Calculated properties

GGA-PBEsol predicts that Cu substituting for Au in Ca3Pd8Au [R3m] (1 in 4) has a density of states within about 0.4 eV of the Fermi energy of 0.540 states/eV per atom. HSE12s predicts that TaCoCuAl [P4mm] has a density of states within about 0.4 eV of the Fermi energy of 0.401 states/eV per atom. r2SCAN+D3(BJ) predicts that a neutral scandium vacancy (site 2 of 2) in MgSc3Pd12 [#123] (periodic cell with 32 atoms) has a density of states within about 0.4 eV of the Fermi energy of 0.754 states/eV per atom. r2SCAN+SOC gives Cu4AlInS6 [Cm] a density of states within about 0.4 eV of the Fermi energy of 0.523 states/eV per atom. SOGGA predicts that Ge substituting for Sb in Hf4AlC2Sb [P-6m2] (1 in 4) has a density of states within about 0.4 eV of the Fermi energy of 0.353 states/eV per atom. HSE gives CaPtP [#198] a density of states within about 0.4 eV of the Fermi energy of 0.256 states/eV per atom. vdW-DF2 predicts that Sc2Rh5B2Si [P4/mbm] has a density of states within about 0.4 eV of the Fermi energy of 0.289 states/eV per atom. r2SCAN+SOC predicts that a neutral scandium-on-silver antisite defect in ScZrIrAg [#216] (periodic cell with 32 atoms) has a density of states within about 0.4 eV of the Fermi energy of 0.781 states/eV per atom. r2SCAN+SOC predicts that ZrTa4C5 [I4/mmm] has a density of states within about 0.4 eV of the Fermi energy of 0.285 states/eV per atom. r2SCAN+SOC gives a neutral Sc-on-Mg antisite (site 1 of 2) in Mg3ScPt12 [P4/mmm] (32-atom cell) a density of states within about 0.4 eV of the Fermi energy of 0.712 states/eV per atom. DFT-LDA predicts that platinum substituting for nickel in Pd7Ni [#225] (1 out of 4) has a density of states within about 0.4 eV of the Fermi energy of 1.719 states/eV per atom, a spin polarisation of the electronic states near the Fermi level of -16.53 % and a largest atomic spin magnetic moment of 0.847 μB. DFT-LDA predicts that a neutral sulfur self-interstitial in Pt5S3Se6Te [#156] (periodic cell with 45 atoms) has a density of states within about 0.4 eV of the Fermi energy of 0.258 states/eV per atom. HSEsol gives cobalt substituting for ruthenium in RuB [#187] (1 out of 18) a density of states within about 0.4 eV of the Fermi energy of 0.225 states/eV per atom. BEEF-vdW gives Ta5Ru6Pt [#71] a density of states within about 0.4 eV of the Fermi energy of 0.630 states/eV per atom. r²SCAN predicts that BaCaZn2Sn2 [#164] has a density of states within about 0.4 eV of the Fermi energy of 0.196 states/eV per atom. HISS gives As substituting for Ta in L12 TaCo3 [Pm-3m] (1 in 8) a density of states within about 0.4 eV of the Fermi energy of 0.341 states/eV per atom.